We ran r2SCAN+rVV10 on h-BN [P63/mmc] (-4.5% biaxial strain in the (0001) plane) (remark: doubtful) and found that its hole effective mass m_h* harmonically averaged over directions is 0.941 m0. When trigonal ordered In0.5Ga0.5N [P3m1] (biaxially strained by +2.4% in the (0001) plane, cell otherwise fixed) is calculated with DFT-PBEsol (remark: doubtful: the gap is so narrow that the bands may be inverted), the hole effective mass m_h* harmonically averaged over directions is 0.108 m0. When InAl2N3 [Cc] (+1.5% biaxial strain in the (010) plane) is calculated with LAK (remark: doubtful), the hole effective mass m_h* harmonically averaged over directions is 0.847 m0. We ran DFT-PBE on monoclinic Mg2SnGeN4 [Pc] ((001) in-plane biaxial strain of +2%) and found that its hole effective mass m_h* harmonically averaged over directions is 0.598 m0. We ran DFT-PBE on rhombohedral LaBiAl2O6 [R32] and found that its hole effective mass m_h* harmonically averaged over directions is 1.848 m0. When monoclinic GaAl3AsSb3 [Cm] ((100) in-plane biaxial strain of -2%) is calculated with DFT-PBEsol, the hole effective mass m_h* harmonically averaged over directions is 0.151 m0, the total energy per atom referenced to zero strain is 8.872 meV atom⁻¹ and the ⟨σ_∥⟩ (tension positive) is -2.623 GPa. When orthorhombic ordered W0.25Mo0.75S2 [Pmm2] is calculated with GFN1-xTB (tight binding) (remark: doubtful: it relaxed to a cell whose proportions differ from the given one's by over 8%), the hole effective mass m_h* harmonically averaged over directions is 0.943 m0, the G_H is 27.85 GPa, the Hill Young's modulus E_H is 71.65 GPa and the Poisson's ratio (Voigt–Reuss–Hill average) is 0.286. When tetragonal zirconium germanate [P-421m] is calculated with PBE+U, the hole effective mass m_h* harmonically averaged over directions is 1.960 m0. We ran DFT-r2SCAN on Na2NiF6 [Fm-3m] (remark: doubtful) and found that its hole effective mass m_h* harmonically averaged over directions is 5.241 m0. We ran DFT-PBE on cubic BaCaTi2O6 [Fm-3m] (remark: doubtful) and found that its hole effective mass m_h* harmonically averaged over directions is 1.117 m0. We ran DFT-PBE on orthorhombic Si2CN4 [Aea2] ((001) in-plane biaxial strain of -2%) (remark: doubtful) and found that its hole effective mass m_h* harmonically averaged over directions is 2.401 m0. When monoclinic MgZnAl4O8 [Cm] is calculated with PBE+D3 (remark: doubtful), the hole effective mass m_h* harmonically averaged over directions is 5.796 m0. When natrite (soda ash) (+3% strain along the [001] axis, no transverse cell relaxation) is calculated with DFT-PBEsol (remark: doubtful), the hole effective mass m_h* harmonically averaged over directions is 2.828 m0. We ran LAK on cubic LiSrZrNbO6 [F-43m] (remark: doubtful) and found that its hole effective mass m_h* harmonically averaged over directions is 1.533 m0. We ran DFT-PBE on monoclinic La2YAlO6 [Pm] (remark: doubtful) and found that its hole effective mass m_h* harmonically averaged over directions is 2.513 m0. We ran DFT-PBEsol on tetragonal CaSrTi2O6 [P4mm] (remark: doubtful) and found that its hole effective mass m_h* harmonically averaged over directions is 1.440 m0.